DFT results

Compound, Symmetry, Functional, Remark, Result
Ga₄AlAsPSb₃, "Cm, no. 8", PET-MAD-S 1.6+D3(BJ) (machine-learned potential), without LO-TO splitting, highest phonon wavenumber at q = 0 (without LO–TO splitting) 345 cm-1
Ce2TiO6, P-3m1, GGA-PBEsol, -, shear modulus (VRH average) 82.11 GPa; E_VRH 216.9 GPa; elastic constant C11 298.3 GPa; elastic constant C12 144.7 GPa; elastic constant C13 161.3 GPa
Sn2Si4C3Ge3, P3m1, LDA, -, mean density of states in a window of roughly ±0.4 eV centred on E_F 0.200 states/eV per atom
cubic perovskite CsGeI₃, -, GGA-PBEsol, -, electron effective mass m* 0.07 m_0